| compound | functional | result |
|---|---|---|
| hexagonal LaSeF(0001) covered by β-YSF(0001), coincidence cell 3 | r2SCAN+rVV10 | work of separation per unit area 1.57 J m-2; d_min (film–substrate) 2.29 Å; interface dipole (ID) 2.89 eV |
| Ge/Si0.0625Ge0.8125Sn0.125 on Ge(001) | HSE06 + spin-orbit coupling | CBM of Si0.0625Ge0.8125Sn0.125 relative to Ge -0.0367 eV; VBM of Ge relative to Si0.0625Ge0.8125Sn0.125 -0.193 eV; calculated band gap Eg of Ge 0.716 eV; calculated band gap Eg of Si0.0625Ge0.8125Sn0.125 0.486 eV |